Simulation summary

1. layered hexagonal (held flat) AlN with Zn on 16.7% of the cation sites and Ti on 16.7% of the cation sites, clamped to the wurtzite phase's (0001) plane at +3% biaxial strain, one quasi-random Al32Zn8Ti8N48 cell: r2SCAN+rVV10 ECN of N 4.1, average bond distance of N to its bonded neighbors 1.923 angstrom